DFT results

Y2MnCoO6 (P-6m2) / HSE (remark: not the ground state) / largest spin moment on one atom: 3.235 μB
PtPdTe2Se2 (P3m1, No. 156) / GGA-PBEsol / density of states within about 0.4 eV of the Fermi level: 0.378 states/eV per atom
lanthanum diiodide (LaI2), nanosheet, under an in-plane biaxial strain of +0.8% / PBE+D3 / density of states within about 0.2 eV of the Fermi level: 0.419 states/eV per atom / energy relative to the unstrained cell: 1.294 meV/atom / mean in-plane stress, positive in tension: 0.518 N/m
tungsten triselenide (WSe3) (P4/nmm, No. 129) / GGA-PBEsol (remark: doubtful) / density of states within about 0.2 eV of the Fermi level: 0.304 states/eV per atom